(100)-oriented CuTiSb surface in I4/mmm, #139, thickness t = 11.6 Å by r²SCAN+SOC => density of states within about 0.2 eV of the Fermi level 0.562 states/eV per atom
Ta3ZrC4 in I4/mmm, #139, neutral V_Ta center (site 1 of 2), 40-atom supercell, elemental reference states by HSE (remark: doubtful: it includes the strain energy of another functional's geometry) => defect formation energy 5.27 eV